Calculated properties

Within r2SCAN+rVV10 and r2SCAN, Hg3 Mg1 Te4 in I4̄2m (remark: signs depend on the cell's orientation) is found to have a piezoelectric modulus e14 of 0.09 C/m² and a piezoelectric modulus e36 of 0.09 C/m².

Within DFT-r2SCAN, H4 Mg1 Ni1 Yb1 in P2₁3 (remark: signs depend on the cell's orientation) is found to have a piezoelectric modulus e14 of 0.11 C/m².